Computed values

* GaAlAsSb(11-20) surface (P3m1), 8.3 Å film: DFT-PBE EA 3.98 eV
* MoTaS3Se (P3m1): PBE+D3(BJ) a-axis length 3.259 angstrom, lattice parameter c 12.14 angstrom
* In2AlNP2(11-20) surface (P3m1), 7.7 Å film: PBE+D3(BJ) EA 4.39 eV
* Zn4SeTe3 (R3m), I substituting for Te (site 3 of 3), 1 in 12: DFT-PBE calculated largest spacing between adjacent energy levels near the Fermi level 0.653 eV, calculated electronic gap between occupied and empty levels 0.000 eV
* AgReO4 (I41/a), (001) surface, 5.8 Å film: BLYP calculated bandgap 2.38 eV
* Cs2LiGaH6 (P-3m1): DFT-PBE calculated bandgap 1.75 eV
* W2MoSi6(001) surface (C222), 6.6 Å film: DFT-PBEsol surface formation energy 2.34 J m-2
* MgZn2Cd3O6 (Cm): PBE+D3 direction-averaged hole mass mh (harmonic mean) 0.281 m_0, mixing enthalpy with respect to Cm MgZn5O6 and Cm MgCd5O6 14.78 meV per atom
* pyrochlore lanthanum dititanate, Sr incorporated on the La sublattice, 1 in 8: DFT-r2SCAN (remark: doubtful: the moment doesn't fit the electron count, so bands are partly filled on this k-mesh) M_tot per cell 0.678 μB, highest spin moment of any atom 0.069 μB
* LaCu2(11-20) surface (P6/mmm), 8.5 Å film: DFT-PBEsol mean nearest-neighbour distance 2.624 angstrom, distance between the top and bottom atomic planes of the slab 6.295 angstrom, minimum nearest-neighbour distance 2.423 angstrom
* InF3 (indium fluoride) (R-3c), Cd incorporated on the In sublattice, 1 in 8: DFT-PBEsol calculated largest spacing between adjacent energy levels near the Fermi level 3.475 eV, calculated electronic gap between occupied and empty levels 0.000 eV [expt.: undoped InF3 (R-3c): band gap 8.2 eV]
* zinc-blende gallium phosphide (F-43m): PBE+D3 calculated bandgap 1.59 eV [expt.: band gap 2.25 eV (zincblende, indirect)]